DFT (r2SCAN) gives Y2HfSi (P4/mbm) a largest atomic moment of 0.53 μB, a magnetisation of 0.03 T, a size of the spin polarisation at Fermi level of 7 % and a lead of parallel spins over the best other order of -68.3 meV per magnetic atom.